Simulation summary

Compound	Symmetry	Case	Method	Distance between Ru and its nearest neighbor Se in the +2 charge state [Å]	Distance between Ru and its nearest neighbor Zn in the +1 charge state [Å]	Distance between Ru and its nearest neighbor Zn in the 0 charge state [Å]
MgZnSe$_2$	P$\bar{4}$m2, #115	Ru$_\text{i}$ center, ordered alloy	DD-RSH-CAM	2.66	2.65	2.56